crystal, symmetry, case, theory, remark, result
Sr2GeO4, Fddd, "+1.6% uniaxial strain along [100], other dimensions held", PBEsol, -, mean electron mass 0.39 electron masses
UPdSb, P63/mmc, -, PBEsol, doubtful: this method may have relaxed the cell to another structure than the given one, lowest optical phonon at the zone centre (negative if imaginary) 51.42 cm⁻¹
TaFe2B4, Immm, -, WC, -, net moment 0.26 μB per atom
Mo2As3, C2/m, -1.6% biaxial strain in the (001) plane, PBEsol, -, volume 16.5 Å³ per atom
Zr8Co2N, C2/m, uniaxial strain ε = -1.2% along [010], r2SCAN, "doubtful: the average over energy may be far from the value at the Fermi level itself, and can even change the other way", density of states within about 0.4 eV of the Fermi level 0.887 states/eV per atom
MgHg2Be2Te5, R3m, -, PBEsol, -, hole mass (harmonic mean over directions) 0.202 m_e
RePtS3Se, P3m1, -, HSE06, doubtful: it includes the strain energy of another functional's geometry, energy of formation -0.25 eV per atom
MgCu2WN4, I-42m, uniaxial strain ε = +1.5% along [100], PBEsol+DMFT, -, computed band gap 0.00 eV
UOsGa5, P4/mmm, -, MACE-MPA-0 (machine-learned potential), -, volume 18.6 Å³ per atom
Ni6CuGe, P-6m2, uniaxial strain ε = +1% along [1-100], N12, -, density of states within about 0.2 eV of the Fermi level 1.259 states/eV per atom; spin polarisation near the Fermi level -35.54 %; largest spin moment on one atom 0.200 μB
HfZr2PtAu2Al3, Amm2, "(001) biaxial strain, ε = -4.5%", r2SCAN, -, "density of states within about 0.2 eV of the Fermi level 0.309 states/eV per atom; energy relative to the unstrained cell 64.29 meV/atom; mean in-plane stress, positive in tension -13.03 GPa"
LaCu2BiO2Se2, Cmm2, at the lattice parameters of LaCu2BiO2Te2, M05, -, onset of strong absorption (10 per μm) 2.841 eV; reflectance at 589 nm 26.35 %; refractive index at 589 nm 3.109; extinction coefficient at 589 nm 0.037; refractive index at 193 nm 2.939; extinction coefficient at 193 nm 1.481